Calculated properties

Compound	Case	Method	Remark	Result
O/Ru(0001) (hcp Ru) at 4.0 O atoms/nm² after random deposition and annealing	configurational average (2 samples), supercell area A = 101 Å²	LAK + Boltzmann transport	the same calculation in r2SCAN missed its lab check; the samples are probably one ordered structure	diffuseness 1 - p of electron scattering (share of drift momentum lost, 0 if specular) 0.677; added resistivity times thickness per surface of a thick film 4.85 μΩ cm nm
free pair of neutral indium and tin atoms	lowest-energy state found, classical scattering from the repulsive branch, as a function of c.m. collision energy	scalar-relativistic CCSD(T)	not checked against measurements; less sure, as one determinant describes the pair poorly	momentum-transfer cross section (at 300 eV) 3.59 Å²
shorted metal-ferroelectric-metal structure of Pca2_1 Hf$_{0.5}$Zr$_{0.5}$O$_{2}$(001) with Mo(110) as top and bottom electrodes	8 cation planes thick, ordered alloy, bcc Mo strained to fit the film, abrupt single-domain model, polarization counted from cubic fluorite, polarized from bottom to top, with one O vacancy between cation planes 2 and 3 from the bottom, on a site that is fourfold in the bulk, one per 79 Å², neutral cell	RPBE on r2SCAN+rVV10 geometries	not checked against measurements	vacancy formation energy (relative to O2 at 0 K, uncorrected) 5.46 eV
Mo(C6H6)(CO)3* fragmentation step giving Mo(CO)3* + C6H6* on an Mo(110) slab	-	harmonic transition-state theory on optB88-vdW//rev-vdW-DF2	the same calculation in rev-vdW-DF2 missed its lab check on barriers; it probably has a faster way to split; only an estimate, as no saddle converged	log10 of the forward rate constant in s⁻¹ (200 °C) 3.6; log10 of the forward rate constant in s⁻¹ (300 °C) 5.4; log10 of the forward rate constant in s⁻¹ (400 °C) 6.7; log10 of the backward rate constant in s⁻¹ (300 °C, per site at unit coverages) -1.7; log10 of the reaction probability per collision from the gas (300 °C) 0.0